Calculated properties

crystal & system & functional & remark & ground-state intrinsic atomic orbital (IAO) charge on the oxygen atom [e] \\
\hline
Al$_2$O$_3$/4H-SiC(0001) stack & O atom (bonded to 4 Al at 1.86 to 2.18 Å; 4.3 Å from the defect's centre; 3.1 Å into the amorphous Al2O3 from the interface at the Si face (0001) of 4H-SiC) at an O vacancy (charge 0; 5.3 Å into the amorphous Al2O3 from the interface at the C face (000-1) of 4H-SiC) in a stack & HSE & one small model of the interface & -0.86 \\
HfO$_2$/SiO$_2$ on (001) Si$_{0.75}$Ge$_{0.25}$ coherently strained to silicon & O atom (bonded to 2 Si at 1.66 Å with an angle of 165°; 3.2 Å from the defect's centre; 2.8 Å into the amorphous SiO2 from the SiO2/HfO2 interface nearest the channel's lower face) at a Si dangling bond (backed by two Ge and one Si) with added F (charge 0; at the Si0.75Ge0.25/SiO2 interface at the channel's lower face) in a stack & HSE & one small model of the interface; the alloy is an ordered stand-in & -0.89 \\
non-crystalline HfO$_2$ layer over a non-crystalline In$_2$O$_3$ underlayer & O atom (bonded to 1 H at 1.03 Å and 3 In at 2.15 to 2.22 Å; bonded to the added H; 5.0 Å into the amorphous In2O3 from the interface) at N on O's site with added H (charge +6; 4.6 Å into the amorphous In2O3 from the interface) in a stack & HSE & one small model of the interface; includes a wider rearrangement of the stack; an unsure alignment; atoms move off their sites & -0.75 \\
a-Al$_2$O$_3$/ML-WSe$_2$ & O atom (bonded to 2 Al at 1.71 to 1.75 Å with an angle of 132°; 0.0 Å from the defect's centre; 1.3 Å into the amorphous Al2O3 from the interface) at an O dangling bond (backed by two Al) (charge -1; 1.3 Å into the amorphous Al2O3 from the interface) in a stack & HSE06 on HSE06+D3(BJ) geometries & one small model of the interface & -0.96 \\
Al$_2$O$_3$-covered, cation-terminated In$_{0.5}$Ga$_{0.5}$As(001) & O atom (bonded to 3 Al at 1.77 to 1.80 Å; 2.2 Å from the defect's centre; 2.7 Å into the amorphous Al2O3 from the interface) at an O vacancy (charge +2; 1.7 Å into the amorphous Al2O3 from the interface) in a stack & HSE & one small model of the interface; the alloy is an ordered stand-in & -0.90 \\
SiO$_2$/4H-SiC(1$\bar{1}$00) stack & O atom (bonded to 1 C at 1.11 Å; bonded to the added C; 6.0 Å into the amorphous SiO2 from the interface) at interstitial C (charge +2; 5.2 Å into the amorphous SiO2 from the interface) in a stack & HSE & one small model of the interface; atoms move off their sites & -0.03 \\
HfO$_2$/SiO$_2$ (IL)/Si(001) & O atom (bonded to 2 Si at 1.61 to 1.65 Å with an angle of 135°; 2.6 Å from the defect's centre; 0.6 Å into the Si from the Si/SiO2 interface at the channel's upper face) at interstitial O (charge 0; 1.4 Å into the amorphous SiO2 from the Si/SiO2 interface at the channel's upper face) in a stack & HSE & one small model of the interface; atoms move off their sites & -0.90 \\
SiO$_2$/Si$_3$N$_4$ interface & O atom (bonded to 2 Si at 1.61 to 1.67 Å with an angle of 126°; 2.4 Å from the defect's centre; 0.8 Å into the amorphous Si3N4 from the interface) at a Si dangling bond (backed by two N and one O) with added Br (charge 0; 0.2 Å into the amorphous SiO2 from the interface) in a stack & HSE & one small model of the interface & -0.89 \\